Computed values

Li2TaNbO6 (R-3) was studied in PBEsol, where its average ε_∞ equals 6.071, its static refractive index n(0) averaged over directions equals 2.464 and its extraordinary minus ordinary refractive index equals 0.119.
Ce3HfO8 (Pm-3m) was studied in PBEsol, where its average ε_∞ equals 7.298, its static refractive index n(0) averaged over directions equals 2.701 and its extraordinary minus ordinary refractive index equals 0.000.
Within PBEsol, CaMg3F8 (Pm-3m) is found to have an average ε_∞ of 2.228, a static refractive index n(0) averaged over directions of 1.492 and an extraordinary minus ordinary refractive index of 0.000.
Zn2SeS (P-4m2) was studied in PBEsol, where its average ε_∞ equals 6.733 and its static refractive index n(0) averaged over directions equals 2.595.
Within PBE, K2Al2ZrO6 (R-3m) is found to have an average ε_∞ of 3.233, a static refractive index n(0) averaged over directions of 1.798 and an extraordinary minus ordinary refractive index of -0.044.
Ca2Br3Cl (Pm) was studied in PBEsol, where its average ε_∞ equals 3.214 and its static refractive index n(0) averaged over directions equals 1.793.
Ag4Br3Cl (Pm-3m) was studied in r2SCAN, where its average ε_∞ equals 5.042, its static refractive index n(0) averaged over directions equals 2.245 and its extraordinary minus ordinary refractive index equals 0.000.
CrVO4-type indium phosphate (Cmcm) was studied in PBEsol, where its average ε_∞ equals 3.251 and its static refractive index n(0) averaged over directions equals 1.803. In experiments on InPO4 (Cmcm), the refractive index is 1.623 (orthorhombic, greatest principal value).